Simulation summary

## Na2Mg2BiP [P4mm]
DFT (r2SCAN) results
ΔE(VB1–VB2): 0.00 eV

## monoclinic MgCaK₂Br₆ [P2₁/c, No. 14]
r2SCAN+rVV10 results
ΔE(VB1–VB2): 0.00 eV

## ZnInCl3 [P1]
r2SCAN+rVV10 results
ΔE(VB1–VB2): 0.11 eV

## CuP2 [P21/c]
DFT (r2SCAN) results
ΔE(VB1–VB2): 0.31 eV

## tetragonal NbLaBa₂O₆ [I4/m, No. 87]
DFT (r2SCAN) results
ΔE(VB1–VB2): 0.05 eV

## tetragonal WBiNaTeO₈ [I-4, No. 82]
DFT (r2SCAN) results
ΔE(VB1–VB2): 0.30 eV

## monoclinic AgYPbS₃ [C2/m, No. 12]
DFT (r2SCAN) results
ΔE(VB1–VB2): 0.21 eV

## monoclinic WYN₃ [C2/c, No. 15]
DFT (r2SCAN) results
ΔE(VB1–VB2): 0.10 eV

## monoclinic Sn₂SBrCl [P2/c, No. 13]
r2SCAN+rVV10 results
ΔE(VB1–VB2): 1.25 eV

## cubic TlKFr₂Cl₆ [Fm-3m, No. 225]
r2SCAN+rVV10 results
ΔE(VB1–VB2): 0.00 eV

## orthorhombic PdZnP₂O₇ [Imma, No. 74]
DFT (r2SCAN) results
ΔE(VB1–VB2): 1.21 eV

## orthorhombic CdKRbH₄ [Cmcm, No. 63]
DFT (r2SCAN) results
ΔE(VB1–VB2): 0.58 eV